DFT results

We ran PBEsol+DMFT at 600 K, paramagnetic on MnTcBr6 [R3] (double counting: following, kelvin: 600) and found that its DMFT gap in the paramagnetic phase is 1.8 eV, its largest persistent on-site moment along one axis in the paramagnetic DMFT solution is 4.8 μ_B and its largest instantaneous local magnetic moment along one axis from DMFT is 4.82 μ_B.
We ran r2SCAN meta-GGA on SrZnSb2 [Pnma] and found that its volumetric mass density is 5.84 g cm⁻³, its energy relative to the most stable decomposition products is -6 meV per atom, its atomisation energy per atom is 2.78 eV per atom and its Fermi-level density of states is 0.05 per eV per atom.